Computed values

| Crystal | Symmetry | System | Functional | Result |
|---|---|---|---|---|
| zinc phosphide (ZnP2) | No. 33 | at 300 K | DFT (r2SCAN) | cubic anharmonic force as a percentage of the harmonic force at classical thermal displacements 16; four-phonon scattering as a percentage of all scattering of heat-carrying phonons 6; wave-like tunneling share of κ_L in percent 0.00 |
| Ba2ZnSnS5 | Cmc21 | at 600 K | r2SCAN+rVV10 | median phonon group velocity (heat-carrying modes, minimum-κ direction) 1.8 km/s; median lifetime of heat-carrying phonons along the direction of lowest thermal conductivity 14 ps |
| BaMnSiSe4 | P21/m | - | r2SCAN+rVV10 | gravimetric heat capacity at constant volume (298 K) 0.304 J/g·K |
| Sc2Mo3O12 | Pbcn | - | DFT (r2SCAN) | gravimetric heat capacity at constant volume (298 K) 0.551 J/g·K |
| potassium chromium tin sulfide (KCrSnS4) | No. 6 | at 300 K | DFT (r2SCAN) | frequency at which the normalised accumulated lattice thermal conductivity reaches 50% 48 cm-1; frequency at which the normalised accumulated lattice thermal conductivity reaches 90% 172 cm-1 |
| LiZnN | F-43m | at 600 K | DFT (r2SCAN) | cubic anharmonic force as a percentage of the harmonic force at classical thermal displacements 29; four-phonon scattering as a percentage of all scattering of heat-carrying phonons 28; wave-like tunneling share of κ_L in percent 7 |
| B2 ScRu | No. 221 | - | DFT (r2SCAN) | T_c using a Morel–Anderson pseudopotential μ* of 0.10 0.44 K; T_c using a Morel–Anderson pseudopotential μ* of 0.16 0.00 K |
| CrB-type YSi | - | - | DFT (r2SCAN) | temperature coefficient of resistance (TCR) at 300 K 0.39 % per K; electrical resistivity at 77 K 2.7 μΩ·cm; resistivity of a 8 nm nanowire along the most favorable of the three axes at 300 K 17 μΩ·cm; electronic mean free path λ at T = 300 K weighted by contribution to the current 8.3 nm; Drude relaxation time at 300 K 14 fs; Wiedemann–Franz electronic thermal conductivity at 300 K 31 W/(m K) |